{"compound": "Li₃MoP₂O₈", "space_group": "C2/m, #12", "method": "r²SCAN+U", "volume [Å3/atom]": 10}
{"compound": "W₂CuErO₈", "space_group": "P1̄, #2", "method": "r2SCAN", "remark": "4f levels left out", "ΔE_hull [meV per atom]": 23, "calculated density [g cm⁻³]": 7.94, "ΔEf with SOC [eV per atom]": -2.448}